GW (G₀W₀@PBE) run on h-magnesium oxide [P6_3/mmc] finished: computed electronic band gap = 5.80 eV; vs observed: MgO (Fm-3m): band gap 7.7 eV (approximate)
GGA-PBEsol run on aluminum tantalate (AlTaO4) [I4_1md], constrained to the VTaO4 lattice finished: computed electronic band gap = 2.62 eV